Simulation summary

With r²SCAN+rVV10, we obtain for initially unpassivated gold (100) surface with iodine adsorbed to an areal density of 0.7 atoms/nm² (1.34 nm² cell) (remark: from a provisional projection) a ⟨ICOHP⟩ of intact Au–Au back bonds, before modification, surface Au sites taking up 1 added I of -0.71 eV and a ⟨ICOHP⟩ of intact Au–Au backbonds, after modification, surface Au with 1 added I of -0.64 eV.